Calculated properties

With PBE, we obtain for Cd incorporated on the Ca sublattice (Cd_{Ca}) in orthorhombic Ca2 H4 Ni1 in Cmmm (1-in-8 replacement) (remark: doubtful: it includes the strain energy of another functional's geometry) a ΔE_sub of 1.3 eV.

With SevenNet-l3i5 (machine-learned potential), we obtain for a neutral In vacancy (V_{In}) (site 1 of 3) in trigonal Al2 Ga1 In3 Sb6 in P3m1 (vs. pure elements, 36 atoms/cell) a formation energy of 1.0 eV.